DFT results

Task: estimate the HSE06 (relaxed in HSE06) result for H interstitial in amorphous InGaZnO4 (cooling rate 3 K/ps) (model 2 (168 atoms/cell), Fermi level at EC, reservoir ½H2) (remark: a learned potential made the glass; the activation energy is too high, to judge by measurements).
Answer: E_f + Em (lowest formation energy, long-range migration barrier), q = +1 0.51 eV